Relaxed structures from a DFT study of SiH2Cl2 adsorbed on bare monoclinic ZrO2(001)

They can include metastable forms and reference structures, such as a clean host or a free molecule. Learned potentials proposed many of the starting structures, and made any amorphous part.

A slab (Cl2H2O64SiZr32), relaxed in r2SCAN+rVV10 with the first 24 atoms held:
101
Lattice="10.2553 0 0 0 10.4642 0 0 0 31" pbc="T T F"
O 4.068 3.734 5
O 9.196 3.734 5
O 4.068 8.966 5
O 9.196 8.966 5
O 1.314 1.067 5.239
O 6.441 1.067 5.239
O 1.314 6.299 5.239
O 6.441 6.299 5.239
Zr 2.827 5.001 5.897
Zr 7.954 5.001 5.897
Zr 2.827 10.233 5.897
Zr 7.954 10.233 5.897
Zr 0.121 2.426 6.085
Zr 5.249 2.426 6.085
Zr 0.121 7.658 6.085
Zr 5.249 7.658 6.085
O 1.55 3.726 6.686
O 6.678 3.726 6.686
O 1.55 8.959 6.686
O 6.678 8.959 6.686
O 3.697 1.302 6.989
O 8.825 1.302 6.989
O 3.697 6.534 6.989
O 8.825 6.534 6.989
O 3.958 3.993 7.602
O 9.082 3.987 7.61
O 3.96 9.222 7.601
O 9.078 9.226 7.615
O 0.918 1.593 7.987
O 6.057 1.582 7.975
O 0.928 6.82 7.974
O 6.053 6.821 7.971
Zr 2.497 2.839 8.491
Zr 7.62 2.838 8.508
Zr 2.503 8.065 8.496
Zr 7.615 8.075 8.507
Zr 4.812 0.228 8.813
Zr 9.934 0.232 8.824
Zr 4.807 5.471 8.811
Zr 9.945 5.461 8.805
O 1.249 4.196 9.32
O 6.365 4.195 9.324
O 1.25 9.432 9.312
O 6.353 9.412 9.35
O 3.26 1.326 9.735
O 8.391 6.544 9.726
O 3.269 6.557 9.731
O 8.374 1.314 9.76
O 3.618 3.892 10.22
O 8.745 3.868 10.241
O 3.64 9.131 10.218
O 8.739 9.117 10.24
O 0.479 0.996 10.692
O 5.639 1.048 10.657
O 0.512 6.245 10.656
O 5.662 6.294 10.651
Zr 7.236 5.017 11.138
Zr 2.08 10.205 11.149
Zr 2.076 4.984 11.153
Zr 7.226 10.257 11.173
Zr 4.353 2.385 11.462
Zr 9.487 2.363 11.531
Zr 9.512 7.608 11.48
Zr 4.447 7.67 11.49
O 0.86 8.82 11.948
O 0.827 3.61 11.965
O 5.919 3.687 11.984
O 6.003 8.923 12.06
O 2.877 1.254 12.364
O 2.932 6.508 12.359
O 8.071 6.451 12.355
O 7.992 1.241 12.451
O 8.301 3.942 12.95
O 3.188 3.952 12.931
O 3.221 9.161 12.895
O 8.402 9.132 12.971
O 5.274 1.551 13.316
O 0.17 6.76 13.344
O 5.332 6.829 13.344
O 0.137 1.537 13.378
Zr 6.674 2.909 13.792
Zr 1.744 7.934 13.795
Zr 1.618 2.828 13.872
Zr 4.069 5.486 14.038
Zr 6.75 8.164 14.008
Zr 9.337 0.02 14.148
Zr 3.964 0.266 14.077
Zr 9.128 5.464 14.115
O 0.711 9.455 14.613
O 0.474 4.204 14.695
O 5.524 4.187 14.718
O 5.377 9.438 14.758
O 7.83 6.703 14.939
O 2.776 1.564 15
O 2.834 6.694 14.985
O 8.032 1.806 15.079
Cl 8.18 9.479 16.114
Si 8.506 2.217 16.58
Cl 8.251 4.294 16.661
H 9.942 1.898 16.754
H 7.66 1.722 17.675

A slab (Cl2H2O64SiZr32), relaxed in r2SCAN+rVV10 with the first 24 atoms held:
101
Lattice="10.2553 0 0 0 10.4642 0 0 0 31" pbc="T T F"
O 4.068 3.734 5
O 9.196 3.734 5
O 4.068 8.966 5
O 9.196 8.966 5
O 1.314 1.067 5.239
O 6.441 1.067 5.239
O 1.314 6.299 5.239
O 6.441 6.299 5.239
Zr 2.827 5.001 5.897
Zr 7.954 5.001 5.897
Zr 2.827 10.233 5.897
Zr 7.954 10.233 5.897
Zr 0.121 2.426 6.085
Zr 5.249 2.426 6.085
Zr 0.121 7.658 6.085
Zr 5.249 7.658 6.085
O 1.55 3.726 6.686
O 6.678 3.726 6.686
O 1.55 8.959 6.686
O 6.678 8.959 6.686
O 3.697 1.302 6.989
O 8.825 1.302 6.989
O 3.697 6.534 6.989
O 8.825 6.534 6.989
O 3.941 3.988 7.623
O 9.082 3.984 7.607
O 3.944 9.214 7.635
O 9.081 9.229 7.599
O 0.948 6.806 7.941
O 6.08 6.787 7.934
O 0.931 1.587 7.967
O 6.072 1.554 7.967
Zr 7.619 2.837 8.503
Zr 2.47 2.852 8.524
Zr 2.473 8.078 8.526
Zr 7.626 8.057 8.487
Zr 4.814 0.227 8.822
Zr 9.93 0.247 8.812
Zr 4.804 5.483 8.79
Zr 9.963 5.46 8.796
O 6.319 4.149 9.351
O 1.218 4.166 9.397
O 6.301 9.326 9.393
O 1.237 9.449 9.353
O 3.285 1.348 9.746
O 8.397 1.336 9.744
O 3.301 6.58 9.717
O 8.445 6.565 9.698
O 8.714 3.888 10.228
O 8.745 9.145 10.177
O 3.589 3.932 10.281
O 3.617 9.171 10.308
O 5.663 1.038 10.642
O 0.54 1.111 10.642
O 0.61 6.349 10.557
O 5.724 6.339 10.577
Zr 7.188 4.968 11.142
Zr 2.087 5.071 11.216
Zr 7.186 10.156 11.187
Zr 2.087 10.292 11.187
Zr 4.427 2.413 11.45
Zr 9.589 7.674 11.405
Zr 9.448 2.362 11.51
Zr 4.52 7.67 11.474
O 5.895 3.703 12.032
O 0.89 8.912 11.974
O 0.625 3.861 12.11
O 5.954 8.953 12.208
O 8.121 6.46 12.288
O 3.039 6.582 12.343
O 7.996 1.152 12.383
O 2.859 1.403 12.408
O 8.467 9.023 12.825
O 8.254 3.859 12.914
O 3.091 4.068 13.024
O 3.148 9.355 13.149
O 0.335 6.72 13.159
O 5.47 6.695 13.228
O 0.108 1.513 13.292
O 5.271 1.54 13.275
Zr 1.548 2.848 13.834
Zr 7.173 7.652 13.831
Zr 9.476 5.233 13.87
Zr 1.604 8.127 13.898
Zr 6.682 2.852 13.966
Zr 9.018 0.194 14.124
Zr 4.068 5.579 14.112
Zr 3.833 0.526 14.175
O 0.338 9.428 14.728
O 5.481 4.208 14.767
O 0.513 4.137 14.882
O 8.3 6.415 14.886
O 8.043 1.724 14.952
O 2.753 6.818 14.958
O 2.544 1.611 15.059
O 7.142 9.439 15.058
H 4.565 9.331 15.436
Si 5.923 9.427 16.139
Cl 5.739 7.159 16.201
Cl 5.379 1.212 16.254
H 6.143 9.466 17.585

A slab (Cl2H2O64SiZr32), relaxed in r2SCAN+rVV10 with the first 24 atoms held:
101
Lattice="10.2553 0 0 0 10.4642 0 0 0 31" pbc="T T F"
O 4.068 3.734 5
O 9.196 3.734 5
O 4.068 8.966 5
O 9.196 8.966 5
O 1.314 1.067 5.239
O 6.441 1.067 5.239
O 1.314 6.299 5.239
O 6.441 6.299 5.239
Zr 2.827 5.001 5.897
Zr 7.954 5.001 5.897
Zr 2.827 10.233 5.897
Zr 7.954 10.233 5.897
Zr 0.121 2.426 6.085
Zr 5.249 2.426 6.085
Zr 0.121 7.658 6.085
Zr 5.249 7.658 6.085
O 1.55 3.726 6.686
O 6.678 3.726 6.686
O 1.55 8.959 6.686
O 6.678 8.959 6.686
O 3.697 1.302 6.989
O 8.825 1.302 6.989
O 3.697 6.534 6.989
O 8.825 6.534 6.989
O 3.927 3.994 7.646
O 9.078 3.976 7.593
O 3.947 9.23 7.641
O 9.072 9.207 7.605
O 0.985 1.534 7.875
O 6.093 1.537 7.912
O 0.943 6.8 7.979
O 6.06 6.805 7.979
Zr 2.478 2.812 8.518
Zr 7.624 2.797 8.492
Zr 2.473 8.106 8.543
Zr 7.602 8.082 8.519
Zr 9.967 0.239 8.752
Zr 4.838 0.251 8.813
Zr 4.783 5.486 8.836
Zr 9.94 5.451 8.788
O 1.16 4.085 9.422
O 6.308 4.125 9.376
O 1.181 9.384 9.407
O 6.333 9.39 9.414
O 8.46 1.292 9.655
O 3.415 1.419 9.709
O 8.372 6.526 9.732
O 3.244 6.584 9.752
O 8.764 3.881 10.158
O 8.703 9.092 10.246
O 3.636 3.982 10.312
O 3.541 9.152 10.313
O 0.713 1.192 10.417
O 5.848 1.185 10.553
O 0.468 6.231 10.645
O 5.629 6.319 10.663
Zr 7.246 5.035 11.062
Zr 2.066 5.049 11.186
Zr 7.254 10.26 11.177
Zr 1.964 10.262 11.258
Zr 4.573 2.481 11.445
Zr 9.811 2.555 11.384
Zr 9.45 7.573 11.532
Zr 4.294 7.631 11.551
O 0.699 8.891 12.068
O 5.77 9.099 12.135
O 8.438 1.252 12.234
O 1.158 3.576 12.214
O 6.037 3.864 12.188
O 3.241 1.172 12.279
O 2.77 6.513 12.376
O 7.856 6.484 12.395
O 8.731 3.808 12.807
O 0.773 1.058 12.924
O 8.316 9.142 12.915
O 3.154 9.034 13.022
O 5.716 1.446 13.15
O 3.681 3.643 13.183
O 10.236 6.665 13.292
O 5.238 6.708 13.393
Zr 7.385 2.41 13.709
Zr 4.472 10.428 13.833
Zr 2.158 2.303 13.871
Zr 1.58 7.815 13.852
Zr 6.763 8.065 13.877
Zr 9.627 0.021 13.963
Zr 5.103 4.834 14.03
Zr 8.775 5.473 14.232
O 6.942 4.21 14.625
O 8.135 1.031 14.836
O 0.495 9.145 14.825
O 3.363 1.162 14.901
O 5.681 9.324 14.902
H 2.087 4.062 15.052
O 7.761 6.917 15.085
O 2.049 6.527 15.291
O 10.119 5.001 15.565
Cl 0.502 1.883 15.706
Si 1.442 5.153 15.89
Cl 4.496 4.783 16.332
H 1.718 4.903 17.306
